formula; space group; theory; result
hexagonal K2RuO3; P6_3/m, hexagonal; r2SCAN; "K 3p PDOS per atom integrated over occupied states 6.0; VBM-referenced center of mass of the occupied K 3p partial DOS -13.04 eV; Ru 4d PDOS per atom integrated over occupied states 5.9; VBM-referenced center of mass of the occupied Ru 4d partial DOS -3.36 eV; O 2p PDOS per atom integrated over occupied states 4.9; VBM-referenced center of mass of the occupied O 2p partial DOS -3.49 eV"
orthorhombic LaAu2Zn4; Cmmm, orthorhombic; r2SCAN; "Zn 3d PDOS per atom integrated over occupied states 10; occupied Zn 3d band centre relative to E_F -7.65 eV"
trigonal NiPdPuO6; P-31c, trigonal; r2SCAN+U; "Pu 5f PDOS per atom integrated over occupied states 4.7; VBM-referenced center of mass of the occupied Pu 5f partial DOS -2.01 eV; O 2p PDOS per atom integrated over occupied states 4.7; VBM-referenced center of mass of the occupied O 2p partial DOS -3.18 eV"
orthorhombic Y3Ir2Ga2; Pbcm, orthorhombic; r2SCAN; "Ga 4p PDOS per atom integrated over occupied states 2.4; occupied Ga 4p band centre relative to E_F -2.57 eV"
triclinic InCrSbF6; P1, triclinic; r2SCAN+U+rVV10; "In 5s PDOS per atom integrated over occupied states 1.8; VBM-referenced center of mass of the occupied In 5s partial DOS -1.84 eV; In 5p PDOS per atom integrated over occupied states 0.5; VBM-referenced center of mass of the occupied In 5p partial DOS -4.86 eV; Cr 3d PDOS per atom integrated over occupied states 4.3; VBM-referenced center of mass of the occupied Cr 3d partial DOS -1.34 eV"
orthorhombic V3GeN; Cmcm, orthorhombic; r2SCAN; "N 2p PDOS per atom integrated over occupied states 4.1; occupied N 2p band centre relative to E_F -6.43 eV"
tetragonal MgMn3Te4; P-4m2, tetragonal; r2SCAN+rVV10; "Mn 3d PDOS per atom integrated over occupied states 5.4; VBM-referenced center of mass of the occupied Mn 3d partial DOS -2.64 eV; Te 5s PDOS per atom integrated over occupied states 1.8; VBM-referenced center of mass of the occupied Te 5s partial DOS -10.37 eV; Te 5p PDOS per atom integrated over occupied states 5.1; VBM-referenced center of mass of the occupied Te 5p partial DOS -1.90 eV"
triclinic C14H16CuF6N8O6S2; P-1, triclinic; r2SCAN+rVV10; "Cu 3d PDOS per atom integrated over occupied states 9.3; VBM-referenced center of mass of the occupied Cu 3d partial DOS -1.99 eV; C 2p PDOS per atom integrated over occupied states 2.7; VBM-referenced center of mass of the occupied C 2p partial DOS -4.90 eV; O 2p PDOS per atom integrated over occupied states 4.8; VBM-referenced center of mass of the occupied O 2p partial DOS -3.62 eV"
monoclinic In6Ga2Bi; C2/m, monoclinic; r2SCAN; "In 5s PDOS per atom integrated over occupied states 1.3; occupied In 5s band centre relative to E_F -4.54 eV; In 5p PDOS per atom integrated over occupied states 1.6; occupied In 5p band centre relative to E_F -3.68 eV; Ga 4s PDOS per atom integrated over occupied states 1.2; occupied Ga 4s band centre relative to E_F -5.77 eV"
monoclinic Cu2(SeO3)2·H2O; P2_1/c, monoclinic; r2SCAN+U; "O 2p PDOS per atom integrated over occupied states 5.0; VBM-referenced center of mass of the occupied O 2p partial DOS -3.06 eV"
monoclinic Na3LaU2N6; C2/m, monoclinic; r2SCAN; "U 5f PDOS per atom integrated over occupied states 2.6; VBM-referenced center of mass of the occupied U 5f partial DOS -1.69 eV; N 2p PDOS per atom integrated over occupied states 3.9; VBM-referenced center of mass of the occupied N 2p partial DOS -2.14 eV"
rhombohedral Ag6ZnIn; R-3, rhombohedral; r2SCAN; "In 5p PDOS per atom integrated over occupied states 2.7; occupied In 5p band centre relative to E_F -3.24 eV"